Simulation summary

Crystal; System; Functional; Remark; Arrhenius activation energy of molecular desorption (250 °C) [eV]; Log10 of the rate constant of molecular desorption in s⁻¹ (150 °C); Log10 of the rate constant of molecular desorption in s⁻¹ (250 °C); Log10 of the rate constant of molecular desorption in s⁻¹ (350 °C)
a-SiO2 with an OH site density of 4.1 sites/nm²; "bis(cyclopentadienyl)ruthenium adsorbed on a full inhibitor layer of butylphosphonic acid (bound by BuPO3H2 + OH* → PC4H10O3* + H2O; 3.4 per nm²), 1.45 nm² cell"; transition-state theory on rev-vdW-DF2//r2SCAN+rVV10; "not checked against measurements; one patch of a glass that a learned potential made; the slab has a lower form; with estimated vibrations"; 0.62; 8.9; 10.3; 11.3